Simulation summary

Within hybrid DFT (HSE06), alpha-WB in I41/amd, No. 141 (remark: not checked against measurements) is found to have a resistivity–mean free path product for transport along a, constant-λ approximation of 9.31 ×10⁻¹⁶ Ω m², a ρ₀λ product along c (constant mean free path approximation) of 15.1 ×10⁻¹⁶ Ω m² and a direction-averaged ρ₀λ product (constant mean free path approximation) of 10.7 ×10⁻¹⁶ Ω m².
Within TASK, MoCo2B4 in Immm, No. 71 (remark: not checked against measurements) is found to have a resistivity–mean free path product for transport along a, constant-λ approximation of 13.8 ×10⁻¹⁶ Ω m², a ρλ along the b axis at constant λ of 11.5 ×10⁻¹⁶ Ω m², a ρ₀λ product along c (constant mean free path approximation) of 21.7 ×10⁻¹⁶ Ω m² and a direction-averaged ρ₀λ product (constant mean free path approximation) of 14.6 ×10⁻¹⁶ Ω m².
Within LAK, YPtGe2 in Immm, No. 71 (r²SCAN geometry, a < b < c setting) is found to have a resistivity–mean free path product for transport along a, constant-λ approximation of 19.0 ×10⁻¹⁶ Ω m², a ρλ along the b axis at constant λ of 45.5 ×10⁻¹⁶ Ω m², a ρ₀λ product along c (constant mean free path approximation) of 26.8 ×10⁻¹⁶ Ω m² and a resistivity-mean free path product ρλ in the constant-λ approximation (from the orientationally averaged conductivity) of 26.8 ×10⁻¹⁶ Ω m².
Lu2Au2In in P4/mbm, No. 127 was studied in hybrid DFT (HSE06) (remark: not checked against measurements; the lattice has imaginary phonons at 295 K in one or more functionals), where its resistivity–mean free path product for transport along a, constant-λ approximation equals 28.3 ×10⁻¹⁶ Ω m², its ρ₀λ product along c (constant mean free path approximation) equals 8.85 ×10⁻¹⁶ Ω m² and its direction-averaged ρ₀λ product (constant mean free path approximation) equals 16.3 ×10⁻¹⁶ Ω m².
Within r2SCAN with spin–orbit coupling, CaCu9Cd2 in P4/mbm, No. 127 (at the r2SCAN equilibrium geometry) is found to have a resistivity–mean free path product for transport along a, constant-λ approximation of 10.5 ×10⁻¹⁶ Ω m², a ρ₀λ product along c (constant mean free path approximation) of 13.4 ×10⁻¹⁶ Ω m² and a resistivity-mean free path product ρλ in the constant-λ approximation (from the orientationally averaged conductivity) of 11.3 ×10⁻¹⁶ Ω m².